DFT results

When an In atom (neighbours O at 2.02, 2.12, 2.18, 2.27, 2.28 and 2.30 Å; nearest metal In at 3.00 Å) in amorphous InGaZnO4 (cooled at 270 K/ps) (defect-free, quenched sample 3) is calculated with LAK ΔSCF on r2SCAN geometries (remark: not checked against measurements; a learned potential made the glass), the XPS chemical shift ΔEb of the In 3d level relative to its mean in the defect-free film is -0.27 eV.